Simulation summary

We ran r²SCAN on WMoNi2P4 in Pmmn and found that its average volume per atom is 13.4 Å³ per atom.

When RhBi3 in Pnma, #62 is calculated with r²SCAN, the ΔE_f is -0.12 eV atom⁻¹.

When GaAl4P5 in Cmc21 is calculated with G0W0 with spin-orbit coupling, the computed band gap E_g is 2.78 eV.

We ran r2SCAN+U on LiAlO2 (lithium aluminate) in I-42d, #122 and found that its magnetic moment per atom is 0.00 μB per atom.